DFT results

| Crystal | Space group | Case | Method | Remark | Result | lab value |
|---|---|---|---|---|---|---|
| Ge5HfN8 | F-43m | - | PBE | - | E<sub>f</sub> -0.12 eV/atom | - |
| NbRu | P-6m2 | on the lattice of MoRu | r2SCAN | doubtful | frequency of the lowest Γ-point optical mode (negative values denote imaginary frequencies) 69.74 cm⁻¹ | - |
| BiScSeTe<sub>2</sub> | - | 2D sheet, uniaxially strained by +1.2% along a shortest lattice vector | PBEsol | - | E<sub>vac</sub> − E<sub>CBM</sub> 4.75 eV | - |
| 4H-SiC | - | input structure in space group P63mc | PBE | - | computed bandgap energy 2.23 eV | band gap 3.23 eV (4H, indirect) |
| WSiC<sub>2</sub> | P3m1, trigonal | - | r2SCAN | - | lattice parameter a 3.093 Å; cell parameter along the c axis 11.11 Å; density ρ 8.509 g cm⁻³; mean nearest-neighbor separation 1.927 Å | - |
| RhCu<sub>3</sub> | Cmmm, orthorhombic | ε<sub>biax</sub> = +1.5% in the (001) plane, all other strains zero | PBE | - | density of states within about 0.2 eV of the Fermi energy 0.781 states/eV per atom; mean magnitude of the group velocity on the Fermi surface 3.643 10⁵ m/s; elastic strain energy 5.295 meV atom⁻¹ | - |
| InGaAlN<sub>3</sub> | Cm, monoclinic | +3% strain applied along the [100] axis | PBE | - | longest center-to-vertex distance in the Ga coordination polyhedron 2.048 Å; mean lateral strain ε<sub>lat</sub> -0.746 % | - |
| Fe<sub>2</sub>OSe | R-3m, rhombohedral | - | PW91 | not the ground state | density of states within about 0.2 eV of the Fermi energy 0.851 states/eV per atom; mean magnitude of the group velocity on the Fermi surface 2.323 10⁵ m/s; spin polarisation of the electronic states near the Fermi level -39.86 %; maximum atom-resolved spin moment 2.906 μB | - |